According to DLPNO-CCSD(T)/CBS//B3LYP-D4 plus ωB97M-V/SMD solvation, Si-H bond cleavage in SiH(SiH₃)₂-H (Si cluster model) by aqueous HF (associative attack at 1 molar etchant, with 4 more water molecules included explicitly) (remark: this method missed its lab check) has a relative Gibbs energy of the pre-reactive complex (25 °C, separated reactants as zero) of 34.3 kJ mol⁻¹, a Gibbs free energy change for forming the intermediate adduct from the separated reactants at 25 °C of 92.3 kJ mol⁻¹, a ΔG(separated reactants → TS2) at 25 °C (2 H transfers with Si–H bond breaking) of 101.5 kJ mol⁻¹ and a ΔG of the product complex vs. separated reactants (25 °C) of -24.2 kJ mol⁻¹. At the r2SCAN-D4/SMD//B3LYP-D4 level, the aqueous cleavage of the Si-O bond of Si(OSi(OH)3)(OH)2-OSi(OH)3 (a cluster model of SiO2) by water (helped by H3PO4) (3 further explicit waters, etchant at 1 mol/L, associative path) (remark: this method missed its lab check) shows a relative Gibbs energy of the pre-reactive complex (25 °C, separated reactants as zero) of -9.2 kJ mol⁻¹, a Gibbs free energy change for forming the intermediate adduct from the separated reactants at 25 °C of 44.7 kJ mol⁻¹, a ΔG(separated reactants → TS2) for Si–O bond cleavage with 2 transfers of H at 25 °C of 58.6 kJ mol⁻¹ and a ΔG of the product complex vs. separated reactants (25 °C) of 6.6 kJ mol⁻¹. At the DLPNO-CCSD(T)/CBS//B3LYP-D4 plus ωB97M-V/SMD solvation level, the reaction in which HF₂⁻ cleaves the B–O bond of the borosilicate glass model fragment B(OH)₂-OSi(OH)₃ in an aqueous medium (no added explicit waters, c(etchant) = 1 mol dm⁻³, via an associative pathway) (remark: this method missed its lab check; with so few waters the separated reactants lie too high, so the etchant seems too reactive) shows a relative Gibbs energy of the pre-reactive complex (25 °C, separated reactants as zero) of -11.2 kJ mol⁻¹, a Gibbs energy of activation for TS1 measured from the separated reactants (B-F formation and H transfer, 25 °C) of 21.2 kJ mol⁻¹, a Gibbs free energy change for forming the intermediate adduct from the separated reactants at 25 °C of -13.8 kJ mol⁻¹, a Gibbs energy of the B–O cleavage/H-transfer transition state TS2 at 25 °C relative to the reactants at infinite separation of 45.6 kJ mol⁻¹ and a ΔG of the product complex vs. separated reactants (25 °C) of -34.1 kJ mol⁻¹. At the LC-ωPBE-D3(BJ)/SMD//B3LYP-D4 level, the aqueous cleavage of the Ge-Si bond of Ge(OH)-Si at a corner of a ten-atom cage cut from silicon and capped with H, as on a (111) face, with Si elsewhere (a cluster model of SiGe) by HF (3 further explicit waters, etchant at 1 mol/L, direct path with no adduct) (remark: this method missed its lab check) shows a relative Gibbs energy of the pre-reactive complex (25 °C, separated reactants as zero) of 16.1 kJ mol⁻¹, a Gibbs energy at 25 °C of the activated complex (formation of Ge–F, rupture of Ge–Si, 4 hydrogen transfers) taking the separated reactants as zero of 171.8 kJ mol⁻¹ and a ΔG of the product complex vs. separated reactants (25 °C) of 20.3 kJ mol⁻¹.